Calculated properties

PBEsol gives the (100) face of TiTa2W2Mo4 in #12 (6.4-Å-thick slab) a mean density of states in a window of roughly ±0.2 eV centred on E_F of 0.917 states/eV per atom.
PBEsol predicts that the (100) face of LaCuIn2 in #63 (9.0-Å-thick slab) has a mean density of states in a window of roughly ±0.2 eV centred on E_F of 0.712 states/eV per atom.
r2SCAN gives MoMnIrSi in #216 (remark: doubtful) a mean density of states in a window of roughly ±0.2 eV centred on E_F of 0.280 states/eV per atom, a mean Fermi velocity ⟨v_F⟩ of 3.522 10⁵ m/s, a spin polarization near E_F of 67.33 % and a maximum local spin moment of 3.088 μB.
r²SCAN-L gives Ir3Ni in #123 a mean density of states in a window of roughly ±0.2 eV centred on E_F of 1.056 states/eV per atom and a mean Fermi velocity ⟨v_F⟩ of 4.280 10⁵ m/s.
r2SCAN predicts that the (10-10) face of Ti2FeAl3 in #194 (4.4-Å-thick slab) has a mean density of states in a window of roughly ±0.2 eV centred on E_F of 0.757 states/eV per atom, a spin polarization near E_F of 7.93 % and a maximum local spin moment of 1.980 μB.
HSE06 gives a (110)-cut slab of LaYInGa (approximately 8 Å thick, with Pb on the outermost In sites) a mean density of states in a window of roughly ±0.2 eV centred on E_F of 0.573 states/eV per atom.
LDA predicts that the (100) face of LaAg5Zn7 in #5 (4.6-Å-thick slab) has a mean density of states in a window of roughly ±0.2 eV centred on E_F of 0.558 states/eV per atom.
PBEsol gives the (11-20) face of LuCuSi in #194 (6.1-Å-thick slab) a mean density of states in a window of roughly ±0.2 eV centred on E_F of 0.860 states/eV per atom.
PBEsol gives a (010) film of TiMo3 (about 9 Å thick ({110} on the underlying cubic axes), with Ta for the outermost Ti) a mean density of states in a window of roughly ±0.2 eV centred on E_F of 0.794 states/eV per atom.
HSE06 predicts that Cu3Al in #156 has a mean density of states in a window of roughly ±0.2 eV centred on E_F of 0.240 states/eV per atom.
Measurements on ErPd2Si2 (I4/mmm) find an ordered moment of 8.8 μB (for Er). PBEsol gives ErPd2Si2 in #139 a mean density of states in a window of roughly ±0.2 eV centred on E_F of 1.573 states/eV per atom, a spin polarization near E_F of -64.10 % and a maximum local spin moment of 2.564 μB.
HSE06 gives the (010) surface of HfZr3N2 in Amm2 (7.6 Å film) a mean density of states in a window of roughly ±0.2 eV centred on E_F of 0.416 states/eV per atom.